{"formula": "Te", "sg": "Pm-3m", "case": "(001) surface, 16.0 Å film", "xc": "r2SCAN meta-GGA", "surface energy γ [J/m^2]": 0.19}
{"formula": "orthorhombic Sb2NbAsO10", "sg": "#38", "xc": "PBE0", "calculated E_gap [eV]": 3.52}
{"formula": "orthorhombic Ir2RuFe6Ni3", "sg": "#65", "xc": "SevenNet-l3i5 (machine-learned potential)", "E_form [eV per atom]": -0.05}
{"formula": "monoclinic CuInF4", "sg": "#12", "case": "(1 0 0)-oriented surface, 6.9-Å-thick slab", "xc": "PET-MAD-S 1.6 (machine-learned potential)", "surface energy γ [J/m^2]": 0.95}